Formula  Symmetry  Method  N(E_F) with SOC [per eV per atom]
BaTa4S8  P-1  r2SCAN+rVV10  0.37